Computed values

According to r2SCAN, Ca1 Nb2 O4 (Pbcm) has an average on-site IFC (Ca) of 136 N/m, an average on-site IFC (Nb) of 533 N/m and an average on-site IFC (O) of 215 N/m.